At the DFT-r2SCAN level, Re3Ti3Si2B [#143] shows a net magnetic moment of 0.00 μB per atom.

At the DFT-r2SCAN level, V2LaB6 [#71] shows a volume of 10.0 Å³ per atom.

At the DFT-HSE06 level, BeCN2 [Cmc21] shows a computed least direct gap of 5.78 eV.

At the r2SCAN+rVV10 level, NiNd2BaO5 [#71] shows a density of 7.12 g/cm³ and an energy above competing phases of -13 meV/atom.